Compound & Method & Remark & Result \\
\hline
isolated Rh atom on a single MoTe2 layer & r2SCAN+rVV10 & this method missed its lab check on barriers & hopping diffusion barrier in the easiest direction 0.930 eV \\
one H atom adsorbed on a monolayer of h-BN & rev-vdW-DF2 & the same calculation in r2SCAN+rVV10 missed its lab check on barriers & hopping diffusion barrier in the easiest direction 0.116 eV \\
lone Zn ad-atom on Ru(0001) & GGA-PBEsol & the same calculation in r2SCAN+rVV10 missed its lab check on barriers & hopping diffusion barrier in the easiest direction 0.099 eV \\
lone Cr ad-atom on Mg(0001) & GGA-PBEsol & the same calculation in r2SCAN+rVV10 missed its lab check on barriers & hopping diffusion barrier in the easiest direction 0.013 eV \\
isolated V adatom on Cl-terminated Si(100)-(2×1) (one Cl per dimer atom) & r2SCAN+rVV10 & this method missed its lab check on barriers; a lower site may have been missed; the adatom is metastable, as it's lower once it enters or rearranges the surface; it may sink or react before it hops; may depend on the cell and k-mesh & hopping diffusion barrier in the easiest direction 0.987 eV \\
a single Nb adatom on Ti(0001) & GGA-PBEsol & the same calculation in r2SCAN+rVV10 missed its lab check on barriers; the program warned about an electronic state; functionals disagree on its spin & hopping diffusion barrier in the easiest direction 0.038 eV \\
a single Ir adatom on monolayer WSe2 & r2SCAN+rVV10 & this method missed its lab check on barriers & hopping diffusion barrier in the easiest direction 1.093 eV \\
lone Pd ad-atom on Rh(110) & GGA-PBEsol & the same calculation in r2SCAN+rVV10 missed its lab check on barriers & hopping diffusion barrier in the easiest direction 0.629 eV; hopping diffusion barrier in the second easiest direction 1.436 eV; barrier for exchange with a surface atom 1.084 eV \\
single Pt adatom on clean NiAl(110) & rev-vdW-DF2 & the same calculation in r2SCAN+rVV10 missed its lab check on barriers & hopping diffusion barrier in the easiest direction 0.487 eV \\
single Sn adatom on clean GaN(10-10) & HSE06//r2SCAN+rVV10 & the same calculation in r2SCAN+rVV10 missed its lab check on barriers; assumes that the spin changes freely along the path & hopping diffusion barrier in the easiest direction 0.548 eV \\
lone Cl ad-atom on Ni(100) & RPBE & the same calculation in r2SCAN+rVV10 missed its lab check on barriers & hopping diffusion barrier in the easiest direction 0.122 eV \\
a single Co adatom on Mo(110) with Pd in a quarter of its top layer & RPBE & not checked against measurements; functionals disagree on its spin; the added element's arrangement is assumed & hopping diffusion barrier in the easiest direction 0.813 eV; barrier for exchange with a surface atom 0.650 eV \\